| Crystal | Symmetry | Functional | Average volume per atom [Å3/atom] |
|---|---|---|---|
| LuFe$_2$Si$_2$ | I4/mmm | DFT (PBE) | 14 |